Simulation summary

Crystal  Case  Method  Remark  ε(0/-1) − E_VBM, 4H-SiC [eV]  0/-1 charge-transition level with respect to the 4H-SiC CBM, positive below it [eV]
O vacancy near the interface of SiO2 on the (0001) and (000-1) faces of 4H-SiC  interface 2, 4H-SiC (000-1) (C face)/amorphous SiO2, d = 1.7 Å into the SiO2, site bonded to 2 Si atoms  HSE  one site in one model; involves a charge that breaks a bond of the interface's own; this method missed its lab check  2.48  0.66